At the strained cells' levels (r2SCAN, without spin-orbit coupling) level, wurtzite GaP [No. 186] (temperature: 300, bands: hse06, carriers: holes, doping: 19) shows a deformation potential E_def of the valence band of 2.7 eV.

At the strained cells' levels (r2SCAN, without spin-orbit coupling) level, Sn2As3P [No. 44] (temperature: 900, bands: hse06, carriers: holes, doping: 19) shows a deformation potential E_def of the valence band of 1.2 eV.

At the strained cells' levels (r2SCAN, without spin-orbit coupling) level, CaPbSe2 [No. 123] shows a deformation potential E_def of the valence band of 2.1 eV.

At the strained cells' levels (r2SCAN, without spin-orbit coupling) level, Hg2As3P [No. 4] shows a deformation potential E_def of the valence band of 1.8 eV.

According to strained cells' levels (r2SCAN, without spin-orbit coupling), Ag3CuSi2Te6 [No. 1] has a deformation potential E_def of the valence band of 2.2 eV.

According to strained cells' levels (r2SCAN, without spin-orbit coupling), β-InSe [P63/mmc] has a deformation potential E_def of the valence band of 2.7 eV.

At the strained cells' levels (r2SCAN, without spin-orbit coupling) level, KCu2VTe4 [Ama2] (temperature: 600, bands: hse06, carriers: holes, doping: 19) shows a deformation potential E_def of the valence band of 1.0 eV.

At the strained cells' levels (r2SCAN, without spin-orbit coupling) level, Bi2SeS2 [No. 62] shows a deformation potential E_def of the valence band of 1.4 eV.

At the strained cells' levels (r2SCAN, without spin-orbit coupling) level, Ag2ZnSiTe4 [No. 82] (temperature: 600, bands: hse06, carriers: holes, doping: 19) shows a deformation potential E_def of the valence band of 2.6 eV.

According to strained cells' levels (r2SCAN, without spin-orbit coupling), CuAgP4 [No. 2] (temperature: 600, bands: hse06, carriers: holes, doping: 19) has a deformation potential E_def of the valence band of 2.5 eV.

According to strained cells' levels (r2SCAN, without spin-orbit coupling), LaY3Rh3PtSbTe3 [R3m] has a deformation potential E_def of the valence band of 2.1 eV.

At the strained cells' levels (r2SCAN, without spin-orbit coupling) level, WSe2 [P63/mmc] (temperature: 600, bands: hse06, carriers: holes, doping: 19) shows a deformation potential E_def of the valence band of 4.0 eV.

At the strained cells' levels (r2SCAN, without spin-orbit coupling) level, ThRhSb [F-43m] (temperature: 900, bands: hse06, carriers: holes, doping: 19) shows a deformation potential E_def of the valence band of 1.6 eV.

According to strained cells' levels (r2SCAN, without spin-orbit coupling), half-Heusler ZrPdPb [No. 216] (temperature: 900, bands: hse06, carriers: holes, doping: 19) has a deformation potential E_def of the valence band of 1.5 eV.

At the strained cells' levels (r2SCAN, without spin-orbit coupling) level, Hg2WO4 [No. 15] (temperature: 600, bands: hse06, carriers: holes, doping: 19) shows a deformation potential E_def of the valence band of 4.1 eV.

At the strained cells' levels (r2SCAN, without spin-orbit coupling) level, CsNbMoTe4 [No. 57] (temperature: 600, bands: hse06, carriers: holes, doping: 19) shows a deformation potential E_def of the valence band of 1.0 eV.

At the strained cells' levels (r2SCAN, without spin-orbit coupling) level, Ba2AuP [I41/amd] shows a deformation potential E_def of the valence band of 1.5 eV.

At the strained cells' levels (r2SCAN, without spin-orbit coupling) level, KTlBi2Te4 [No. 166] (temperature: 600, bands: hse06, carriers: holes, doping: 19) shows a deformation potential E_def of the valence band of 2.6 eV.

At the strained cells' levels (r2SCAN, without spin-orbit coupling) level, trigonal Mg3Sb2 shows a deformation potential E_def of the valence band of 3.8 eV.

At the strained cells' levels (r2SCAN, without spin-orbit coupling) level, MgZn3Sb4 [No. 4] (temperature: 900, bands: hse06, carriers: holes, doping: 19) shows a deformation potential E_def of the valence band of 1.5 eV.

At the strained cells' levels (r2SCAN, without spin-orbit coupling) level, LiMoO2 [No. 2] (temperature: 900, bands: hse06, carriers: holes, doping: 19) shows a deformation potential E_def of the valence band of 2.5 eV.

According to strained cells' levels (r2SCAN, without spin-orbit coupling), Ag2Sn2Ge3P6 [No. 121] (temperature: 300, bands: hse06, carriers: holes, doping: 19) has a deformation potential E_def of the valence band of 1.3 eV.

At the strained cells' levels (r2SCAN, without spin-orbit coupling) level, ZrBr2 [No. 194] (temperature: 900, bands: hse06, carriers: holes, doping: 19) shows a deformation potential E_def of the valence band of 0.7 eV.

At the strained cells' levels (r2SCAN, without spin-orbit coupling) level, CdSb2Te4 [No. 166] (temperature: 600, bands: hse06, carriers: holes, doping: 19) shows a deformation potential E_def of the valence band of 4.8 eV.